DFT results

a-SiO2 slab with 4.1 surface OH per nm², reaction Ru(dmbd)(CO)3 → Ru(dmbd)(CO)2* + CO (Ru(dmbd)(CO)3 = tricarbonyl(2,3-dimethylbutadiene)ruthenium) at a full inhibitor layer of butylphosphonic acid (bound by BuPO3H2 + OH* → PC4H10O3* + H2O; 3.4 per nm²), less one molecule per cell,, A = 1.45 nm² per cell
functional: rev-vdW-DF2//r²SCAN+rVV10
remark: not checked against measurements; a spectator ligand has slipped on or left its metal; one patch of a glass that a learned potential made; the slab has a lower form
overall reaction energy, separated reactants to separated products: 2.05 eV

exchange reaction Rh(CH2CHCH2)3(g) + SiCl4(g) → Rh(CH2CHCH2)2Cl(g) + SiCl3CH2CHCH2(g)
functional: ωB97X-D3(BJ)
r(Rh–C) of the reacting bond in the first reactant: 2.13 angstrom
Rh–C Mayer bond order in the first reactant (reacting bond): 1.77
Hirshfeld atomic charge on rhodium in reactant 1: 0.39 e
separation between the Si and Cl atoms of the second reactant's reacting bond: 2.02 angstrom
Mayer bond order of the second reactant's reacting silicon–chlorine bond: 1.25
q_Hirshfeld(Si) in reactant 2: 0.34 e

Si0.5Ge0.5(100), with OH on each dimer's Si and H on its Ge, on alternate sides of the row, after replacing 2.4 OH per nm² by Cl, reaction OH(surface) + HCl(g) → Cl(surface) + H2O(g), surface area of 1.23 nm² per cell
functional: rev-vdW-DF2//r²SCAN+rVV10
remark: r2SCAN+rVV10 missed its lab check on metals; one random arrangement of the alloy
integral reaction energy at this coverage, averaged from zero coverage: -0.25 eV
mean ΔE_rxn from 1.6 nm⁻² up to this coverage: -0.25 eV

bare Co(0001) surface, ordered monolayer of the alkyne C10H18 (R-C≡CH → RCC* + ½ H2, R = octyl), 1-molecule cell, 4.76 molecules/nm²
functional: r²SCAN+rVV10 on rev-vdW-DF2 geometries
remark: not checked against measurements; uncertain by about 0.2 μB
spin moment of the ferromagnetic slab after coating minus that before: -0.5 μB per molecule

PbTiO3 (perovskite), (001) film at +3% biaxial strain, space group Pmc21
functional: r²SCAN+rVV10
remark: not checked against measurements; functionals give different space groups
effective coordination number of Ti: 4.4
maximum Ti displacement from the ideal position: 0.35 angstrom
maximum O displacement from the ideal position: 0.05 angstrom

amorphous In-Ga-Zn oxide (In:Ga:Zn = 3:1:2), In atom (bonded to 5 O at 2.09 to 2.24 Å), defect-free, quenched sample 2
functional: HSE06 on r²SCAN geometries
remark: such values missed their lab check, which had only other elements; a learned potential made the glass
¹¹⁵In NQCC (C_Q): 201 MHz

the gas-phase dissociative ionization e⁻ + AsMe3 → AsMe2⁺ + CH3 + 2 e⁻
functional: B2GP-PLYP-D3(BJ)//ωB97X-D3(BJ)
remark: not checked against measurements
thermochemical threshold at 0 K: 10.50 eV

Al2O3 in R-3c, cleavage on the (0001) plane, corundum-type structure, cut between atomic planes 0.48 Å apart, with Al outermost on both sides
functional: DFT (r2SCAN)
traction at a rigid opening displacement of 1.05 Å: 41.3 GPa
traction at a rigid opening displacement of 1.4 Å: 28.2 GPa
traction at a rigid opening displacement of 1.9 Å: 15.1 GPa
traction at a rigid opening displacement of 2.6 Å: 5.80 GPa
traction at a rigid opening displacement of 3.6 Å: 1.59 GPa